Simulation summary

CuAlSSe (space group R3m) was studied in r2SCAN, where its calculated minimum direct energy gap equals 0.523 eV.